Calculated properties

## Pt3Fe [Pm-3m], on the lattice of Ni3Fe
EAM (force field) results
K0: 648 GPa